Simulation summary

Task: estimate the GW (G0W0@r2SCAN) result for C8H7NO2 (space group P2_1) (pressurized to 0.5 GPa).
Answer: calculated band gap 4.60 eV

Task: estimate the r2SCAN result for AuSbAs (space group P2_13).
Answer: lattice constant a 6.492 Å, density 9.557 g/cm³, mean distance to the nearest neighbour 2.652 Å, shortest distance from Au to its first shell of neighbours 2.646 Å and longest distance from Au to its first shell of neighbours 2.767 Å

Q: What does r2SCAN give for CaLa3Rh2Si2 (space group P1)?
A: The volume is 24.9 Å³/atom.

Q: What does HSE06 give for CaHfPb2O6 (space group F-43m)?
A: The volume is 14.2 Å³/atom.

Q: What does r2SCAN give for Y2CuAgSe4 (space group Pm) (under biaxial strain of -1.2% in the (001) plane)?
A: The calculated band gap is 1.61 eV.

Q: What does r2SCAN give for SrMgPt2Si2 (space group P-3m1)?
A: The volume is 19.2 Å³/atom.

Q: What does LDA give for MgB2O4 (magnesium metaborate) (space group I4/m) (remark: doubtful)?
A: The hole mass (harmonic mean over directions) is 3.659 m_e.

Task: estimate the evGW0@r2SCAN result for Bi3NbO7 (space group C222_1) (under biaxial strain of +1.6% in the (010) plane).
Answer: calculated band gap 3.00 eV